DFT results

wurtzite OZn, (Mg_Zn + Va_Zn) complex, charge -1, spin 1/2, about Cs symmetry, nucleus: Zn with 4 O at 1.96 to 1.99 Å, 4.81 Å from the atom with the most spin, mean of 2 alike by PBEsol on HSE06 geometries (remark: the isotropic part lacks core polarization) => a_iso(⁶⁷Zn) -2.58 MHz, b(⁶⁷Zn) (hyperfine convention A∥ = a + 2b) 0.38 MHz